HSE06 gives substitutional Sr on the Si site in beta-silicon nitride (remark: this charge state isn't settled) a nearest-neighbor Sr-N distance (charge state 0) of 2.34 Å and an off-center distance of the Sr dopant, charge state 0 of 2.32 Å.
DD-RSH-CAM gives substitutional Sr on the Al site in GaAl7N8 [Cm] (chemically ordered alloy, 2a site, 4 N neighbors, mean bond length 1.90 Å) a nearest-neighbor Sr-N distance (charge state +2) of 2.27 Å, an off-center distance of the Sr dopant, charge state +2 of 0.13 Å, a nearest-neighbor Sr-N distance (charge state +1) of 2.27 Å, an off-center distance of the Sr dopant, charge state +1 of 0.15 Å, a nearest-neighbor Sr-N distance (charge state 0) of 2.29 Å and an off-center distance of the Sr dopant, charge state 0 of 0.15 Å.